{"formula": "β-Si3N4(0001) with a mixed termination of 6.0 NH2 nm⁻² and 6.0 NH nm⁻²", "case": "etch step (*N)ZrF3 + HF(g) → *NH + ZrF4(g) (HF breaking the last Zr-N back bond; once the site has reacted with 2 HF; Zr in place of the reacting Si atom; the site also has a dative bond to *NH2), cell area 1.50 nm²", "xc": "RPBE//r2SCAN+rVV10", "remark": "not checked against measurements; a lower adsorbed state, with the proton already passed, may exist", "initial-state adsorption energy Ead (negative for binding) [eV]": -0.35}
{"formula": "α-cristobalite SiO2(101) surface with a single-silanol density of 4.9 nm⁻²", "case": "reaction O-HfCl3* + tBuOH → O-HfCl2(OtBu)* + HCl (co-reactant's ligand exchange; following O-H* + HfCl4 → O-HfCl3* + HCl; the grafted Hf is bonded to one O and one OH of the surface), 1.63 nm² supercell", "xc": "ωB97M-V//r2SCAN+rVV10", "remark": "not checked against measurements", "pre-reaction adsorption energy, negative when bound [eV]": -1.23, "E_rxn (separated products vs. separated reactants) [eV]": 0.04, "ΔE_rxn from the separated reactants to the separated products, at the most favourable site found [eV]": -0.17, "reaction energy from separated reactants to adsorbed products, before desorption [eV]": -0.29, "desorption energy E_des (gaseous product) [eV]": 0.33}
{"formula": "Si(111) covered by 1 ML H (one per top Si atom)", "case": "etch step (*Si)SiCl3 + Cl(g) → *Si• + SiCl4(g) (Cl• breaking the last Si-Si back bond; once the site has reacted with 2 HCl), 1.15 nm² supercell", "xc": "HSE06-D3(BJ)//r2SCAN+rVV10", "remark": "not checked against measurements; its electronic state is in doubt; without the halogen atom's spin-orbit coupling", "binding energy of the reactant on the surface before reaction (negative if bound) [eV]": -0.20}
{"formula": "clean GaAs(001)-(2×4)β2", "case": "reaction Al(CH3)3(g) → Al(CH3)2* + CH3* (dissociative adsorption; Al(CH3)2 goes to the As atom and CH3 to the Ga atom) at a threefold atom at the trench's edge and the dimer atom that it bears (bare Ga and bare As), 2.55 nm² supercell", "xc": "ωB97M-V//r2SCAN+rVV10", "remark": "not checked against measurements", "pre-reaction adsorption energy, negative when bound [eV]": -1.21, "reaction energy relative to the separated reactants [eV]": -1.29}
{"formula": "hydroxylated hexagonal La2O3(0001), with 10.0 OH per nm²", "case": "reaction O-H* + AlMe2(OiPr) → O-AlMe(OiPr)* + CH4 (first ligand exchange), 1.20 nm² cell", "xc": "RPBE//r2SCAN+rVV10", "remark": "not checked against measurements", "pre-reaction adsorption energy, negative when bound [eV]": -1.05, "E_rxn (separated products vs. separated reactants) [eV]": -2.40, "ΔE_rxn from the separated reactants to the separated products, at the most favourable site found [eV]": -2.38, "reaction energy from separated reactants to adsorbed products, before desorption [eV]": -2.22, "desorption energy E_des (gaseous product) [eV]": -0.18}
{"formula": "hydroxylated (-111) surface of monoclinic ZrO2, bearing 4.5 bridging OH groups per square nanometre", "case": "reaction O-Zr(C5H5)(NMe2)2* + O3 → O-Zr(NMe2)2(C5H5O3)* (oxidant's insertion; following O-H* + ZrCp(NMe2)3 → O-Zr(C5H5)(NMe2)2* + HNMe2; the grafted Zr is bonded to two O of the surface), 1.33 nm² supercell", "xc": "RPBE//r2SCAN+rVV10", "remark": "not checked against measurements; an electron probably moves on adsorption; the surface has already gained unpaired spins", "pre-reaction adsorption energy, negative when bound [eV]": -0.29}
{"formula": "AlN(10-10) slab whose top Al atoms each carry one NH2 and whose top N atoms each carry one H", "case": "reaction N-AlMe(OiPr)* + N → N-AlMe(OCMe2)* + NH (hydrogen abstraction by a radical; following N-H* + AlMe2(OiPr) → N-AlMe(OiPr)* + CH4; the grafted Al is bonded to one N and one NH2 of the surface), cell area 0.93 nm²", "xc": "HSE06-D3(BJ)//r2SCAN+rVV10", "remark": "not checked against measurements; no other adsorption site was searched", "reactant Ead (negative for exothermic adsorption) [eV]": -0.09}
{"formula": "otherwise H-passivated Ge(110) surface", "case": "reaction Ga(CH3)3(g) → Ga(CH3)2* + CH3* (dissociative adsorption) at two bonded surface atoms (bare Ge and bare Ge), 1.36 nm² supercell", "xc": "r2SCAN+rVV10", "remark": "not checked against measurements", "pre-reaction adsorption energy, negative when bound [eV]": -0.65, "reaction energy relative to the separated reactants [eV]": -2.10}
{"formula": "bare monoclinic HfO2(-111)", "case": "ligand transfer O* + CCl4 → O-CCl3* + Cl*, which hands Cl to a top Hf atom (originally bonded to 6 O), 1.31 nm² cell", "xc": "HSE06-D3(BJ)//r2SCAN+rVV10", "remark": "not checked against measurements", "binding energy of the reactant on the surface before reaction (negative if bound) [eV]": -0.87}
{"formula": "InP(001)-2×2:H", "case": "reaction Mg(C5H5)2(g) + H* → MgC5H5* + C5H6(g) (exchange with a surface group; the molecule's C atom bonds to the surface group's H atom, and the rest of the molecule stays on the surface) at a surface P atom, 1 H atom per dimer, A_cell = 1.39 nm²", "xc": "RPBE//r2SCAN+rVV10", "remark": "not checked against measurements", "pre-reaction adsorption energy, negative when bound [eV]": 0.52, "E_rxn (separated products vs. separated reactants) [eV]": 0.16, "reaction energy from separated reactants to adsorbed products, before desorption [eV]": 0.98, "desorption energy E_des (gaseous product) [eV]": -0.82}
{"formula": "H-covered GaN(0001)-2×2 with N adatoms", "case": "reaction B(C2H5)3(g) + H* → B(C2H5)2* + C2H6(g) (exchange with a surface group; the molecule's C atom bonds to the surface group's H atom, and the rest of the molecule stays on the surface) at a surface N adatom, 1.05 nm² cell", "xc": "rev-vdW-DF2//r2SCAN+rVV10", "remark": "not checked against measurements", "pre-reaction adsorption energy, negative when bound [eV]": -1.21, "E_rxn (separated products vs. separated reactants) [eV]": -1.29, "reaction energy from separated reactants to adsorbed products, before desorption [eV]": -1.58, "desorption energy E_des (gaseous product) [eV]": 0.29}
{"formula": "amorphous InGaZnO4 at zero adsorbate coverage", "case": "etch step CHF3(g) → CHF2 (on 1 O) + F (on 1 Ga) (CHF3 breaking its C-F bond), 1.16 nm² supercell", "xc": "rev-vdW-DF2//r2SCAN+rVV10", "remark": "not checked against measurements; one patch of a glass that a learned potential made", "binding energy of the reactant on the surface before reaction (negative if bound) [eV]": -0.54, "reaction energy from the separated reactants to the product [eV]": -1.66}